MgGa2S4 in I-4
functional: DFT-r2SCAN
maximum thickness-shear electromechanical coupling coefficient k²: 1.9 %
largest effective transverse piezoelectric coefficient of a clamped film: 0.27 C m⁻²
maximum thin-film energy harvesting figure of merit: 0.98 GPa

SrLaInO4 in Pca21
functional: DFT-r2SCAN
maximum thickness-shear electromechanical coupling coefficient k²: 0.4 %
largest effective transverse piezoelectric coefficient of a clamped film: 0.44 C m⁻²
maximum thin-film energy harvesting figure of merit: 1.2 GPa

BaB₂Se₄ in #9
functional: r²SCAN+rVV10 and r²SCAN
maximum thickness-shear electromechanical coupling coefficient k²: 10.9 %
largest effective transverse piezoelectric coefficient of a clamped film: 0.53 C m⁻²
maximum thin-film energy harvesting figure of merit: 3.3 GPa

ordered Cd₀.₅Zn₀.₅S in #33
functional: DFT-r2SCAN
maximum thickness-shear electromechanical coupling coefficient k²: 2.6 %
largest effective transverse piezoelectric coefficient of a clamped film: 0.36 C m⁻²
maximum thin-film energy harvesting figure of merit: 1.6 GPa

MgGaAlTe₂Se₂ in #5
functional: r²SCAN+rVV10 and r²SCAN
maximum thickness-shear electromechanical coupling coefficient k²: 0.8 %
largest effective transverse piezoelectric coefficient of a clamped film: 0.22 C m⁻²
maximum thin-film energy harvesting figure of merit: 0.59 GPa

Mg2MoO4 in P4122
functional: r²SCAN+U and HSE06
maximum thickness-shear electromechanical coupling coefficient k²: 0.0 %
largest effective transverse piezoelectric coefficient of a clamped film: 0.04 C m⁻²
maximum thin-film energy harvesting figure of merit: 0 GPa

Ca₂ZnP₂ (calcium zinc phosphide) in #36
functional: DFT-r2SCAN
maximum thickness-shear electromechanical coupling coefficient k²: 11.2 %
largest effective transverse piezoelectric coefficient of a clamped film: 1.07 C m⁻²
maximum thin-film energy harvesting figure of merit: 7.6 GPa

K₂MnV₂O₇ (potassium manganese vanadium oxide) in #113
functional: r²SCAN+U and HSE06
maximum thickness-shear electromechanical coupling coefficient k²: 0.3 %
largest effective transverse piezoelectric coefficient of a clamped film: 0.13 C m⁻²
maximum thin-film energy harvesting figure of merit: 0.33 GPa

wurtzite-stannite CZSiS
functional: DFT-r2SCAN
maximum thickness-shear electromechanical coupling coefficient k²: 0.5 %
largest effective transverse piezoelectric coefficient of a clamped film: 0.19 C m⁻²
maximum thin-film energy harvesting figure of merit: 0.4 GPa

AgGa₅S₈ (silver gallium sulfide) in #111
functional: DFT-r2SCAN
maximum thickness-shear electromechanical coupling coefficient k²: 0.8 %
largest effective transverse piezoelectric coefficient of a clamped film: 0.13 C m⁻²
maximum thin-film energy harvesting figure of merit: 0.26 GPa

InPSe₃S in #1
functional: r²SCAN+rVV10 and r²SCAN
maximum thickness-shear electromechanical coupling coefficient k²: 1.3 %
largest effective transverse piezoelectric coefficient of a clamped film: 0.24 C m⁻²
maximum thin-film energy harvesting figure of merit: 0.62 GPa

K₂CuP₂O₇ in #113
functional: r²SCAN and HSE06
maximum thickness-shear electromechanical coupling coefficient k²: 0.2 %
largest effective transverse piezoelectric coefficient of a clamped film: 0.06 C m⁻²
maximum thin-film energy harvesting figure of merit: 0.09 GPa

double perovskite NaGdMgWO₆
functional: r²SCAN and HSE06
maximum thickness-shear electromechanical coupling coefficient k²: 2.7 %
largest effective transverse piezoelectric coefficient of a clamped film: 0.42 C m⁻²
maximum thin-film energy harvesting figure of merit: 1.1 GPa

Sr₂ZnHfS₅ (strontium zinc hafnium sulfide) in #36
functional: DFT-r2SCAN
maximum thickness-shear electromechanical coupling coefficient k²: 1.0 %
largest effective transverse piezoelectric coefficient of a clamped film: 0.27 C m⁻²
maximum thin-film energy harvesting figure of merit: 0.52 GPa

CoAlCr₄S₈ (cobalt aluminum chromium sulfide) in #216
functional: r²SCAN and HSE06
maximum thickness-shear electromechanical coupling coefficient k²: 0.6 %
largest effective transverse piezoelectric coefficient of a clamped film: 0.18 C m⁻²
maximum thin-film energy harvesting figure of merit: 0.32 GPa

LaMgAl11O19 in P63mc
functional: DFT-r2SCAN
maximum thickness-shear electromechanical coupling coefficient k²: 0.8 %
largest effective transverse piezoelectric coefficient of a clamped film: 0.33 C m⁻²
maximum thin-film energy harvesting figure of merit: 0.96 GPa